DFT results

r2SCAN+SOC predicts that the (010) surface of InBiS2 (space group P21/m) (11.1 Å film) has a calculated direct gap Eg,dir of 0.702 eV.

r2SCAN+D3(BJ) predicts that a neutral Sc vacancy (next to 5 Bi and 1 Te) in Sc5Bi4Te (space group I4/m, No. 87) (30-atom cell, chemical potentials of the pure elements) has a defect formation energy of 2.14 eV.

LDA predicts that a neutral Cu vacancy (next to 12 Cu) in Cu7Ge (space group Fm-3m) (32-atom cell) has an average DOS within approximately ±0.4 eV of the Fermi level of 0.284 states/eV per atom.

mTASK predicts that an In dopant on a Ge site in Mg2YCu2Ge2 (space group R-3m, No. 166) (on 1 of 8 sublattice sites) has an average DOS within approximately ±0.4 eV of the Fermi level of 0.171 states/eV per atom.

r2SCAN+rVV10 predicts that Co3CuAl4(110) (space group P2/m, No. 10) (t_film = 9.2 Å) has an average DOS within approximately ±0.2 eV of the Fermi level of 0.587 states/eV per atom.

HSE gives BaNiF6(11-20) (space group R-3m, No. 166) (t_film = 3.7 Å) a calculated direct gap Eg,dir of 4.252 eV.

r²SCAN predicts that CaIr4Zn8 (space group I4/mmm) has an average DOS within approximately ±0.4 eV of the Fermi level of 0.354 states/eV per atom.

HSE predicts that the (010) surface of RbO2 (space group C2/c) (6.8 Å film) has an average DOS within approximately ±0.2 eV of the Fermi level of 0.621 states/eV per atom.